First-principles data

| Compound | System | Method | Remark | Migration barrier of the pair of substitutional Ti and a vacancy on Ir sites (along [-101]) [eV] | Migration barrier of the pair of substitutional Ti and a vacancy on Ir sites (along [1-21]) [eV] | Migration barrier of the Ti interstitial or interstitialcy (along [-101]) [eV] | Migration barrier of the Ti interstitial or interstitialcy (along [1-21]) [eV] |
|---|---|---|---|---|---|---|---|
| Ti interface diffusion at the Ir(111) ∥ α-quartz SiO₂(0001) CSL interface (O-terminated) | 13:4 coincidence cell, rotation angle 13.9°, SiO₂ strained by -0.4% and -0.4% | DFT-r2SCAN | this method missed its lab check; an idealized interface | 2.60 | 2.60 | 2.15 | 2.15 |